Simulation summary

According to OFR2, MnRh2Al in Fm-3m has a formation energy of -0.70 eV/atom.
At the RPA@r2SCAN level, K2SnH6 in P-3m1 shows a formation energy of -0.02 eV/atom.
According to PET-MAD-S 1.6 (machine-learned potential), MgTiCu4 in F-43m has a formation energy of -0.08 eV/atom.
According to DFT (PBEsol), SrGeSO6 in P312 has a formation energy of -1.80 eV/atom.
According to r2SCAN meta-GGA, Pt2CuIn in Pmmm has a formation energy of -0.39 eV/atom.
At the SevenNet-0 (machine-learned potential) level, BaSrBiTaO<sub>6</sub> in R3 shows a formation energy of -2.58 eV/atom.
According to r2SCAN+D3(BJ), Be<sub>2</sub>Zn<sub>2</sub>Se<sub>3</sub>S in Cm has a formation energy of -0.92 eV/atom.
At the r2SCAN meta-GGA level, Rh<sub>2</sub>CuAl<sub>3</sub> in P4/mmm shows a formation energy of -0.86 eV/atom.
According to vdW-DF3-opt2, PdNb<sub>2</sub>Te<sub>6</sub> in C2/m has a formation energy of -0.38 eV/atom.
According to DFT (PBEsol), TaSn in P6/mmm has a formation energy of 0.01 eV/atom.
According to r2SCAN meta-GGA, Ca<sub>2</sub>ThTe<sub>4</sub> in Cmmm has a formation energy of -1.70 eV/atom.
At the MACE-MPA-0 (machine-learned potential) level, Hf3SiC in Cmcm shows a formation energy of -0.85 eV/atom.
According to DFT (PBEsol), In<sub>3</sub>Al<sub>3</sub>N<sub>5</sub>Sb in Cm has a formation energy of -0.40 eV/atom.
At the RPA@r2SCAN level, BaIr<sub>2</sub>Sn<sub>2</sub> in I4/mmm shows a formation energy of -0.46 eV/atom.
At the r2SCAN+rVV10 level, LaInO in P4/nmm shows a formation energy of -2.30 eV/atom.
According to PET-OMAD-S (machine-learned potential), K<sub>2</sub>ZnSiS<sub>4</sub> in I-4 has a formation energy of -1.03 eV/atom.